r2SCAN+rVV10 gives monoclinic Y₅SiTe₅ (space group C2/m) a net spin moment of 0.00 Bohr magnetons per atom.

HSE predicts that scheelite-type BaWO4 (space group I41/a) has a calculated E_g^dir of 6.47 eV, a bandgap calculated with spin–orbit coupling (SOC) of 6.37 eV, a crystal density of 6.29 g cm⁻³ and a decomposition energy (negative if stable) of -113 meV/atom. Experiment gives BaWO4 (I41/a) a density of 6.4 g/cm³ (tetragonal).

r2SCAN+rVV10 gives cubic Fe₂IrGa (space group F4̄3m) a formation enthalpy of -0.26 eV atom⁻¹.

r²SCAN gives tetragonal Sc₁₆Al₄₇Si (space group I4/mmm) a net spin moment of 0.00 Bohr magnetons per atom.